Calculated properties

C (space group Fd-3m), S on C's site next to interstitial H, charge 0, spin 1/2, about Cs symmetry, nucleus: C with 4 C at 1.52 to 1.57 Å, 2.48 Å from the atom with the most spin, mean of 2 alike | DD-PBE0 on HSE06 geometries | isotropic HFCC for ¹³C: 62.7 MHz | dipolar ¹³C hyperfine coupling constant T (A∥ = a_iso + 2T): 1.07 MHz | Voronoi spin population of the atom: 0.027 electrons
4H-silicon carbide, Sc_Si-Be_Si, 4H polytype, charge -2, spin 1/2, on the hexagonal site of Si and the quasi-cubic site of Si, about Cs symmetry, nucleus: C with 2 Si at 1.83 Å, 1 Be at 1.88 Å and 1 Sc at 2.11 Å, with the most spin | PBEsol on HSE06 geometries | isotropic HFCC for ¹³C: 53.0 MHz | dipolar ¹³C hyperfine coupling constant T (A∥ = a_iso + 2T): 44.0 MHz | Voronoi spin population of the atom: 0.472 electrons